Computed values

With HSE06 hybrid DFT, we obtain for the (001) surface of Ca2AgGaN (P21/m) (14.7 Å film) a calculated band gap of 0.00 eV.
Calculations on the (010) facet of La3NTeSe (#11) (8.4 Å film) with SCAN+rVV10 (remark: doubtful: it includes the strain energy of another functional's geometry) yield a surface energy of 0.95 J/m2.
Calculations on the (110) facet of IrPtNi3Al5 (#99) (6.2 Å film) with HSEsol (remark: doubtful: it includes the strain energy of another functional's geometry) yield a surface energy of 1.90 J/m2.
Calculations on RuRhCo (I4mm) with PET-OMat-S (machine-learned potential) (remark: without LO-TO splitting) yield a highest zone-center phonon of 252 cm-1.
Calculations on a slab model of the (110) surface of WRu2Si (about 8 Å thick (on the ordered crystal's own axes), with Ni for the outermost Ru) with r2SCAN meta-GGA (remark: doubtful) yield a density of states within about 0.2 eV of the Fermi level of 0.560 states/eV per atom.
With r2SCAN meta-GGA, we obtain for Co2Pt2Cu (Imm2) a magnetic moment of 0.90 μB/atom.
With r2SCAN+rVV10, we obtain for the (100) facet of LaCoAl (#57) (16.7 Å film) a surface energy of 0.88 J/m2.
With r2SCAN+D3(BJ), we obtain for P substituting for O (3-fold site) in CaCuO2 (Cmcm) (1 in 16) a density of states within about 0.4 eV of the Fermi level of 0.234 states/eV per atom.